We ran harmonic transition-state theory on optB88-vdW//rev-vdW-DF2 on the reaction HI* → H* + I* on Ru(0001) precovered with 1.9 (MeCp) per nm² (slab cell with a surface area of 1.59 nm²) (remark: the same calculation in rev-vdW-DF2 missed its lab check on clean surfaces' barriers; any barrier to entering the layer is left out) and found that its log10 γ (reaction probability per gas-phase collision with the surface, no blocking by the layer, 300 °C) is 0.0. When the reaction Ir(EtCp)(cod)* → Ir(cod)* + (EtCp)* on Ir(111) precovered with 5.6 CO per nm² (1.61 nm² cell, cod: 1,5-cyclooctadiene) is calculated with harmonic transition-state theory on RPBE//rev-vdW-DF2 (remark: the barrier may be too high, as the path starts above the reactants' lowest state; any barrier to entering the layer is left out; DFT didn't follow the whole path; may be too fast, as any rise to the separated fragments isn't counted), the log10 γ (reaction probability per gas-phase collision with the surface, no blocking by the layer, 300 °C) is -28.9. We ran harmonic transition-state theory on r²SCAN+rVV10//rev-vdW-DF2 on the dissociation of adsorbed CH3CH2I into adsorbed C2H5 and I on N(CH3)2-precovered Mo(110) (4.5 N(CH3)2 per nm²) (slab cell with a surface area of 1.12 nm²) (remark: the same calculation in rev-vdW-DF2 missed its lab check on clean surfaces' barriers; the layer rearranges into a higher form than its reference, and a lower one may exist; the barrier may be too low, as DFT didn't follow the whole path; any barrier to entering the layer is left out) and found that its log10 γ (reaction probability per gas-phase collision with the surface, no blocking by the layer, 300 °C) is 0.0. When the reaction Ni(iPr-amd)2* → Ni(iPr-amd)* + iPr-amd* on Al/Ni-terminated NiAl(110) precovered with 1.8 CH3CH(CH2)CH3 per nm² (1.64 nm² cell, iPr-amd: N,N'-diisopropylacetamidinate) is calculated with harmonic transition-state theory on r²SCAN+rVV10//rev-vdW-DF2 (remark: the same calculation in rev-vdW-DF2 missed its lab check on clean surfaces' barriers; the barrier may be far too high, as the path may not begin at the reactant's lowest pose; the surface itself rearranges; the layer rearranges into a higher form than its reference, and a lower one may exist; any barrier to entering the layer is left out; may be too fast, as any rise to the separated fragments isn't counted), the log10 γ (reaction probability per gas-phase collision with the surface, no blocking by the layer, 300 °C) is -8.8. We ran harmonic transition-state theory on RPBE//rev-vdW-DF2 on the reaction Co(acac)2* → Co(CH3C(O)CHC(CH2)O)(acac)* + H* on Si-terminated CoSi2(111) precovered with 16.1 Si per nm² (1.49 nm² cell, acac: acetylacetonate) (remark: may be too fast, as any rise to the separated fragments isn't counted) and found that its common logarithm of the reaction probability per molecule striking the surface from the gas at 300 °C is -18.2. We ran harmonic transition-state theory on RPBE//rev-vdW-DF2 on the reaction RhCl(PF3)2* → Rh(PF3)2* + Cl* on Rh(211) precovered with 5.6 Cl per nm² (1.78 nm² cell) (remark: the saddle has no imaginary mode on a rigid slab; may be too fast, as any rise to the separated fragments isn't counted) and found that its log10 γ (reaction probability per gas-phase collision with the surface, no blocking by the layer, 300 °C) is -5.7. We ran harmonic transition-state theory on optB88-vdW//rev-vdW-DF2 on MoO2Cl2(a) → MoO2Cl(a) + Cl(a) on Si-terminated Mo3Si(110) predosed to a coverage of 14.8 H atoms/nm² (slab cell with a surface area of 1.35 nm²) (remark: the same calculation in rev-vdW-DF2 missed its lab check on clean surfaces' barriers; the layer rearranges into a higher form than its reference, and a lower one may exist; may be too fast, as any rise to the separated fragments isn't counted) and found that its log10 γ (reaction probability per gas-phase collision with the surface, no blocking by the layer, 300 °C) is 0.0. We ran harmonic transition-state theory on r²SCAN+rVV10//rev-vdW-DF2 on the reaction SiH2Cl2* → SiHCl2* + H* on Si-terminated PtSi(011) (axes b < a < c) precovered with 17.7 Pt per nm² (1.58 nm² cell) (remark: the same calculation in rev-vdW-DF2 missed its lab check on clean surfaces' barriers) and found that its common logarithm of the reaction probability per molecule striking the surface from the gas at 300 °C is 0.0.